ZnTiN2 (I-42d), at 300 K | DFT (r2SCAN) | κ<sub>L</sub> 28 W/m-K | monoisotopic lattice thermal conductivity 29 W/m-K | lattice thermal conductivity of a polycrystal with 100 nm grains 11 W/m-K | lattice thermal diffusivity 11 mm²/s | C<sub>V</sub>/V 2.54 MJ/(m³ K) | heat-capacity-weighted phonon–phonon linewidth in per cent of frequency 1.1
Ge<sub>2</sub>N<sub>3</sub>Na (Cmc2<sub>1</sub>), evaluated at temperature T = 300 K | DFT (r2SCAN) | κ<sub>L</sub> 30 W/m-K | monoisotopic lattice thermal conductivity 31 W/m-K | lattice thermal conductivity of a polycrystal with 100 nm grains 13 W/m-K | lattice thermal diffusivity 12 mm²/s | C<sub>V</sub>/V 2.43 MJ/(m³ K) | heat-capacity-weighted phonon–phonon linewidth in per cent of frequency 0.72